At the rev-vdW-DF2 level, the band of the Si-O stretch of OH bonded to Si (mixed with the motion of the slab's own bonds; bend of OH bonded to Si; 5 modes per cell) at the reacting site before the step O-Ru(C5H5)(CO)2* + H2O → O-Ru(OH)(CO)2* + CpH (earlier: RuCpEt(CO)2 binds at O-H and loses Et as C2H6) on α-cristobalite SiO2(101) slab bearing 4.9 single silanols (≡Si-OH) per square nanometer of surface (simulation cell of 1.6 nm²) (remark: such values missed their lab check in r2SCAN+rVV10) shows a harmonic wavenumber (intensity-weighted mean) of 886 cm-1.